Computed values

Compound  Space group  Case  Theory  Remark  Result  expt.
In1 N7 Sc6  R-3m, No. 166  -  DFT-LDA  doubtful: the gap is so narrow that the bands may be crossed or inverted  computed band gap E_g 0.12 eV  -
C49 TiSi2  Cmcm  +1.5% shear strain between [100] and [010]  r2SCAN meta-GGA  -  DOS within ~0.2 eV of E_F 0.237 states/eV per atom  -
Al7 Bi4 Co1 O18  P2, No. 3  -  PBE+U  -  net magnetic moment μ 0.00 μ_B/atom  -
rock-salt AgF  Fm-3m, No. 225  +1.2% axial strain in the [001] direction  PET-MAD-S 1.6 (machine-learned potential)  -  softest optical mode frequency at q = 0 (negative if unstable) 182.6 1/cm  -
hcp Ir  P63/mmc  -  GFN1-xTB (tight binding)  without LO-TO splitting  top zone-centre optical mode 106 1/cm  -
rutile MgF2  P42/mnm  +1.6% uniaxial strain along [110]  r2SCAN meta-GGA  -  computed minimum direct band gap 7.735 eV  unstrained MgF2 (P42/mnm): optical gap 11.8 eV (single crystal)
Co3 Ir1 Si8  Cmmm, No. 65  external pressure of 4 GPa  DFT (PBE)  -  DOS within ~0.4 eV of E_F 0.336 states/eV per atom  -
LaBiAl2O6  P4/mmm  -  MACE-MPA-0 (machine-learned potential)  -  incompressibility 197 GPa  -